Simulation summary

With transition-state theory on rev-vdW-DF2//r²SCAN+rVV10 (no better than guessing on published processes), we obtain for the initial uptake of MoF6 with no inhibitor on adsorbate-free W(110) against non-crystalline Si3N4 with 4.3 NH2 and 4.3 NH per square nanometre (10 Pa precursor partial pressure) (remark: this method missed its lab check on sticking probabilities; first steps on ideal surfaces, not a film's selectivity; one patch of a glass that a learned potential made; the slab has a lower form; this approach missed its lab check on selectivity; uptake on W(110) may be too high) a log10 of the uptake rate on W(110) over that on Si3N4 (250 °C) of 2.2, a log10 of the uptake rate on W(110) over that on Si3N4 (400 °C) of 2.9 and a log10 of the uptake rate on W(110) over that on Si3N4 (550 °C) of 3.3.